First-principles data

Formula; System; Functional; Remark; Initial-state O 1s core-level shift (CLS) from the mean O binding energy in the defect-free film [eV]; Initial-state O 1s core-level binding energy shift relative to the same atom in the defect-free structure [eV]
amorphous oxide of In and Ga in the atomic ratio 1:5; "O atom (bonded to 2 In and 1 Ga; 2.61 Å from the defect) at an O vacancy holding one H (charge -1; as H on metal; the missing O was bonded to 1 In and 2 Ga; nearest metals Ga at 1.6 Å, In at 1.7 Å, Ga at 2.2 Å, Ga at 3.3 Å and In at 3.4 Å)"; r2SCAN meta-GGA; "not checked against measurements; a learned potential made the glass; metals trap two of the electrons, and in HSE06 such forms are almost never as stable as charge +1; includes a lasting rearrangement of the glass; without the cell's charged background, about 0.2 eV higher per unit of positive charge; with the core hole its sign may differ"; -0.35; -0.32